Simulation summary

1. ZrTi5C3 (C2/m): r2SCAN Drude plasma frequency calculated with r2SCAN 3.07 eV, r2SCAN resistivity of a square wire of width 8 nm at 300 K 56.4 uOhm cm, phonon-limited resistivity at 77 K from the Ziman formula (r2SCAN) 3.50 uOhm cm, τ_Drude (300 K, r2SCAN) 12.4 fs, r2SCAN phonon-limited TCR at 300 K 0.430 % per K, maximum-to-minimum directional resistivity ratio 1.45
2. trigonal CaZnSbCl (P-3m1), temperature: 300: Boltzmann equation in PET-MAD, on a structure that the potential relaxed and DFT didn't average phonon thermal conductivity at 300 K from Boltzmann transport with an ML potential 2.61 W/(m·K), lattice thermal conductivity along the most conductive direction at 300 K from the Boltzmann transport equation with a machine-learned potential 3.69 W/(m·K), Tr(κL)/3 of the isotope-pure crystal at 300 K from the phonon Boltzmann equation with an ML interatomic potential 2.64 W/(m·K), mean relative phonon linewidth at 300 K (BTE, machine-learning potential) 2.70 %, coherence fraction κC/κL at 300 K (MLIP, BTE) 5.63 %, relative weight of the four-phonon channel in the scattering of phonons that carry heat, from MLIP-based Boltzmann transport at 300 K 9.2 %
3. orthorhombic LuYPd4Ag4 (Amm2): r2SCAN elastic shear modulus 51 GPa, E-modulus 133 GPa
4. orthorhombic MgSnSbAs(1 0 3) surface (I212121): r2SCAN surface energy γ 0.58 J m⁻²
5. orthorhombic Au2MoO4 (C222): r2SCAN+rVV10 elastic shear modulus 16 GPa, E-modulus 43 GPa
6. hexagonal MgAlB4(10-12) surface (P6/mmm): r2SCAN vacuum work function 3.92 eV
7. hexagonal Zr2BP (P63/mmc): PBEsol ρ 5.71 g/cc, signed distance to the hull of all other phases (positive above) 252 meV per atom, DOS at the Fermi level 0.25 per eV per atom
8. Na3In2Hf4N8F (P-3m1), (0001) surface: r2SCAN surface energy γ 1.08 J m⁻²
9. orthorhombic Cs6Cd6Te11 (Pmc21): r2SCAN+rVV10 total magnetic moment per atom 0.00 μB/atom
10. hexagonal CaAl3(20-21) surface (P63/mmc): r2SCAN surface energy γ 0.92 J m⁻²
11. tetragonal Ca2Y3Zn2N5 (I4/mmm): r2SCAN ratio of the second-largest to the largest principal plasma energy 1, flat-surface solar absorptance 68 %, visible light transmittance of a film 10 nm thick 64 %, −Re(ε)/Im(ε) at a wavelength of 633 nm 0.00, reflectance at 633 nm 20 %, absolute reflectance anisotropy between polarizations at 633 nm 5 points
12. trigonal Ba2PtIn2BiAs2(01-11) surface (P3m1): r2SCAN+rVV10 surface energy γ 0.74 J m⁻²
13. BSb (F-43m), carriers: both: full matrix elements in PBEsol, on HSE06's bands electron mobility μe (full matrix elements) 450 cm²/Vs, mobility of holes computed using the full matrix elements 2400 cm²/Vs
14. tetragonal CdBe5Se6(1 0 0) surface (P-4m2): r2SCAN surface energy γ 0.47 J m⁻²
15. orthorhombic perovskite calcium hafnium sulfide, wavelength: 355, thickness: 2000, diameter: 80, bias: 5, gap: HSE06, bands: semilocal: a photodiode's simulation (drift-diffusion, with HSE06's gap and AMSET on r2SCAN's bands) photodetector bandwidth 2.10 GHz, QE at 355 nm 100 %, bandwidth-efficiency product 2.10 GHz, photocurrent density at saturation 355.6 A/cm²
16. HfTi2TaN4 (P4/mmm): r2SCAN volume 10.4 A^3/atom
17. orthorhombic RhGe (rhodium germanide) (Pnma), spin-orbit: if heavy: r2SCAN logarithmic average phonon frequency ω_log in r2SCAN, including any spin-orbit correction 11.1 meV, r2SCAN London penetration depth λL in the clean limit, including any SOC correction 60 nm, coherence length ξ of the defect-free superconductor from r2SCAN, with any correction for spin-orbit interaction 190 nm, relative spread of the superconducting gap over the Fermi surface (r2SCAN, with any SOC correction) 69 %, r2SCAN λ⟨ω²⟩ with spin-orbit correction where applied 150 meV²
18. monoclinic SrLaC4 (C2/m): r2SCAN total magnetic moment per atom 0.00 μB/atom
19. tetragonal Ni14O15 (I4/m), double counting: following, bands: r2scan, kelvin: 600: r2SCAN+DMFT at 600 K sensitivity of the electrical resistivity to a factor-of-ten decrease in the assumed scattering rate 5 %, paramagnetic-state power factor at 600 K from dynamical mean-field theory 9.4 μW/(cm K²), electronic contribution to the thermal conductivity of the paramagnetic phase at 600 K (DMFT) 2.2 W/(m·K)
20. K2SrAs6 (Pa-3): HSE06 calculated VBM–CBM gap 0.33 eV
21. rhombohedral ordered Bi2Te2.5S0.5 (R-3m): r2SCAN+rVV10 ρ 7.48 g/cc, signed distance to the hull of all other phases (positive above) 3 meV per atom, E_coh 2.88 eV/atom
22. TaVO5 (P4/n): r2SCAN+U+rVV10 total magnetic moment per atom 0.00 μB/atom
23. trigonal BaSe2 (barium diselenide) (P3121): HSE06 calculated minimum vertical gap between the valence and conduction bands 1.32 eV
24. cubic Sc4HO3 (Pm-3m): r2SCAN largest atom-resolved magnetic moment 0.16 μB, saturation magnetisation μ_0M_s 0.16 T, Fermi-level spin polarization magnitude 28 %, energy gain of the FM state over the most stable alternative spin configuration 6 meV per magnetic atom